DFT results

Calculations on Cl at the coincidence interface of Mo(110) with N-terminated TiN(111) (most stable site, one solute atom per 0.98 nm², matched at 14:13 surface cells, rotated by 0.8°, TiN strained by 0.2% and -2.7%) with r2SCAN (remark: an idealized interface, with no sites tried inside the TiN) yield a distance from the Cl solute to the nearest Mo atom of 2.36 Å, a distance from the Cl solute to the nearest N atom of 2.62 Å, a net atomic charge of the Cl solute (Bader) of -0.73 e and a Voronoi volume of the Cl solute of 14.8 Å^3.
Calculations on a silicon-site vacancy in TaSi2 (tantalum disilicide) (P6222) with PBEsol (remark: the same calculation in r2SCAN missed its lab check on diffusion in compounds) yield a migration barrier in the basal plane of 0.52 eV, an activation energy for diffusion in the basal plane (formation + migration), stoichiometric crystal at 300 °C of 2.62 eV, a migration barrier along c of 0.88 eV and an activation energy for diffusion along c (formation + migration), stoichiometric crystal at 300 °C of 2.97 eV.
With r2SCAN, we obtain for Sc-substituted polar orthorhombic ZrO2 with Sc on 18.8% of cation sites and 4.69% of the O sites vacant to compensate it (unstressed, one Zr26Sc6O61 special quasi-random structure, single-domain, long axis labelled 1, positive 3 along the polarization relative to the fluorite parent phase) (remark: not checked against measurements; a more distorted form of the stress-free polar phase is lower; functionals disagree widely) a piezoelectric tensor component e33 of -0.09 C m⁻².
With binary-encounter-Bethe (BEB) theory on Hartree-Fock orbitals with an ωB97M-V threshold, we obtain for gaseous AlH3(CO) (name: carbonyltrihydridoaluminium) (remark: not checked against measurements) a maximum total electron ionization cross section σ_max of 7.02 Å² and a peak position of the electron-impact ionization cross section of 66 eV.